DFT results

At the r2SCAN shifted to the HSE06 gap level, marcasite-type NiSe2 (space group Pnnm) shows a computed absorption onset relative to the band gap of 0.23 eV, a lowest photon energy with direct absorption coefficient α_dir ≥ 10 μm⁻¹ of 1.87 eV, a 589 nm absorption coefficient due to k-conserving transitions of 27 per μm and a theoretical maximum power conversion efficiency of a 0.5 μm thick solar cell from direct absorption of 23.5 %.
According to DFT-r2SCAN, V6RuGa (space group Pm-3) has a compression modulus of 212 GPa.
At the DFT-r2SCAN level, W2FePt (space group I4/mmm) shows an unscreened plasma energy of the conduction electrons of 4.88 eV, a lowest unscreened intraband plasma energy over electric-field directions of 3.27 eV, a lowest plasmon energy of 15.06 eV, a plasmonic figure of merit −ε′/ε″ at 633 nm of 0.20, an αs (opaque sample) of 35 % and a light transmittance τv of a 10 nm layer of 16 %.
At the r2SCAN+rVV10 level, Sn5Te4Se (space group I4/mmm) shows a shortest Sn–Se distance of 2.99 Å and a shortest Sn–Te distance of 3.12 Å.
At the DFT-HSE06 level, VRhSn (space group F-43m) shows a computed Eg^dir of 1.67 eV, a computed electronic band gap Eg with SOC included of 1.28 eV and a computed minimum vertical band gap in the presence of SOC of 1.53 eV.
According to r2SCAN+rVV10, Tl3Mg2Cl7 (space group Cmmm) has a volume of 25 Å^3/atom.
At the DFT-r2SCAN level, V6RhGe (space group Pm-3) shows a R(450 nm) of 61 %, a R(550 nm) of 68 %, a R(633 nm) of 68 % and a R(650 nm) of 69 %.
According to r2SCAN + SOC, C8H18N4O5 (space group C2) has a SOC-induced valence-band spin splitting of 0.00 meV and a conduction-band spin splitting Δc of 0.00 meV.
According to DFT-r2SCAN, Ag9In2Sn (space group P4/mmm) has a DOS(EF) (with SOC) of 0.30 per eV per atom.
At the DFT-r2SCAN level, CaSc3Zn4 (space group P4/mmm) shows a R(450 nm) of 46 %, a R(550 nm) of 48 %, a R(633 nm) of 48 % and a R(650 nm) of 49 %.
At the DFT-r2SCAN level, InGa2Sn2 (space group P4/mbm) shows a volume-normalized absorption cross section of a small nanosphere in water (400–700 nm) of 3.7 μm²/μm³ and a volume-normalized absorption cross section of a small nanosphere in water (700–1350 nm) of 1.2 μm²/μm³.
At the DFT-r2SCAN level, Ca2CuAu6 (space group P-3m1) shows a mean atoms-in-molecules (AIM) basin volume for Ca of 13.3 Å³, a mean atoms-in-molecules (AIM) basin volume for Cu of 13.2 Å³ and a mean atoms-in-molecules (AIM) basin volume for Au of 23.1 Å³.
According to r2SCAN+rVV10, C7H7NO3S (space group P-1) has a Pugh's ratio B/G of 2.35, a longitudinal wave speed cL of 3.77 km/s, a sound velocity vT (shear mode) of 1.96 km/s, a mean sound velocity vm of 2.20 km/s, a Debye temperature θD of 308 K and a κL,min of 0.95 W/m·K.
According to r2SCAN+U, YFeGe2O7 (space group C2/m) has a mean Fe spin moment together with the spin it induces in its surroundings of 5 μ_B.
According to DFT-r2SCAN, WO3 (space group P6_3cm) has an elastic modulus c11 of 213 GPa, an elastic modulus c12 of 87.2 GPa, an elastic modulus c13 of 88.5 GPa, an elastic modulus c33 of 170 GPa and an elastic modulus c44 of 56.1 GPa.
According to DFT-r2SCAN, La5Sn3Br (space group P6_3/mcm) has a lightness (L*) of 73, a redness (a*) of -4, a b* of 3 and a chroma in the CIE L*a*b* colour space of 5.